At the BLYP level, SnV3Ge5 (C2, #5) (remark: doubtful: it includes the strain energy of another functional's geometry) shows an E_mix (ref. VGe2 and VSn2, both P6222) of 29.29 meV per atom.